DFT results

## Ba2AgCu3As4 [P-4m2], neutral As-on-Cu antisite (5-fold site), 30-atom cell
r2SCAN results
average DOS within approximately ±0.4 eV of the Fermi level: 0.326 states/eV per atom

## Ti3AuC [Pm-3m], neutral Au self-interstitial, 40-atom cell
HSE06 results
average DOS within approximately ±0.4 eV of the Fermi level: 0.414 states/eV per atom

## Cu3Al [I4/mmm], Pd substitutional on Cu (site 2 of 2), 16.7% Pd
r2SCAN results
average DOS within approximately ±0.4 eV of the Fermi level: 0.301 states/eV per atom

## MgTi5Ni6 [C2/m], Hf substitutional on Ti (site 2 of 3), 1 in 10
BEEF-vdW results
average DOS within approximately ±0.4 eV of the Fermi level: 1.044 states/eV per atom

## Ca2N (calcium subnitride) [R-3m], C substitutional on N, 1 in 16
HSE12 results
average DOS within approximately ±0.4 eV of the Fermi level: 0.210 states/eV per atom

## Sr2Ir4InGe3 [P-4m2]
HSE06 results
average DOS within approximately ±0.4 eV of the Fermi level: 0.344 states/eV per atom

## Cr4Fe5 [I4/mmm]
r2SCAN results
average DOS within approximately ±0.4 eV of the Fermi level: 0.654 states/eV per atom
near-EF spin polarization: 20.13 %
maximum local spin moment: 2.595 μ_B

## RhAuSn2 [P-3m1], Ru substitutional on Rh, 1 in 9
HSE06 results
average DOS within approximately ±0.4 eV of the Fermi level: 0.391 states/eV per atom

## TiTaCo2Al4 [P4mm], V substituting for Ta, 1 in 4
PBEsol results
average DOS within approximately ±0.4 eV of the Fermi level: 0.722 states/eV per atom

## Hf5Ti2C7 [P-1], neutral Ti-on-Hf antisite (site 1 of 3), 42-atom cell
HSE06 results
average DOS within approximately ±0.4 eV of the Fermi level: 0.101 states/eV per atom

## Ca2Pd4InSb3 [P-4m2], neutral Pd-on-Ca antisite, 30-atom cell
PBEsol results
average DOS within approximately ±0.4 eV of the Fermi level: 0.491 states/eV per atom

## Fe3In [P63/mmc], neutral In vacancy, 24-atom cell
PBEsol results
average DOS within approximately ±0.4 eV of the Fermi level: 0.768 states/eV per atom
near-EF spin polarization: -25.72 %
net spin magnetisation per cell: 42.15 μ_B
maximum local spin moment: 2.421 μ_B